GeSe in non-crystalline form, reaction Ge-Ge + HF → Ge-F + H-Ge of one molecule with one Ge-Ge bond, at one 2.55 Å bond picked as typical, with the attacked Ge bonded to 2 Se and 2 Ge, and the leaving Ge to 3 Se and 1 Ge at angles of 105°, 115° and 132° to the bond, before the molecule comes by r²SCAN+rVV10 (remark: a learned potential made the glass) -> Bader charge on the attacked Ge atom 0.51 e, Bader charge of the leaving germanium 0.76 e